Compound	Symmetry	Functional	RPBE adsorption energy of H [eV]
Ni₅TiTe₂(001) slab	I4/mmm	RPBE	0.39
In₃Cu₇Pd₈(331) slab	Cmmm	RPBE	-0.32